DFT results

Within r²SCAN, tetragonal Nb4VW5 (P4/mmm) is found to have a volume-normalised absorption cross-section of a small spherical particle in water over 400–700 nm of 12 μm²/μm³ and a volume-normalised absorption cross-section of a small spherical particle in water over 700–1350 nm of 4.2 μm²/μm³.